Computed values

RPBE predicts that silicon dangling bond with two Si neighbors and one O neighbor, near the interface between Si(001) and SiO2 (1.2 Å into the Si from interface 1, total charge 0, reaction: Si-H → H in one of that atom's back bonds) (remark: one path at one site in one model; the same calculation in HSE06 missed its lab check) has a forward barrier of 1.89 eV, a reverse barrier of 0.08 eV and a reaction energy (final less initial state) of 1.81 eV. RPBE predicts that a Si dangling bond (backed by two Si and one Ge, a centre of the Pb family) near the interface of SiO2 on Si0.75Ge0.25(001) strained to Si (0.9 Å into the Si0.75Ge0.25 from interface 1, total charge 0, reaction: Si-H + HF → Si-F + H2) (remark: one path at one site in one model; not checked against measurements) has a forward barrier of 1.40 eV. RPBE predicts that a near-interface trivalent carbon defect (C in place of a top-layer Si, bound to three C) in model 4 of the polar-face SiO2/4H-SiC stack (0.9 Å into the 4H-SiC from interface 1, the Si face, (0001), of 4H-SiC against SiO2, total charge 0, reaction: C-H + H2O → C-OH + H2) (remark: one path at one site in one model; not checked against measurements) has a forward barrier of 4.40 eV. RPBE predicts that an O vacancy near the interface of amorphous SiO2 on amorphous InGaZnO4 (model 2) (1.8 Å into the amorphous SiO2 from interface 1, total charge 0, reaction: Si-Si + NH3 → Si-NH2 + H-Si) (remark: one path at one site in one model; may include a change elsewhere in the stack; more than one step, with one saddle converged; not checked against measurements) has a forward barrier of 0.48 eV and a reverse barrier of 1.68 eV.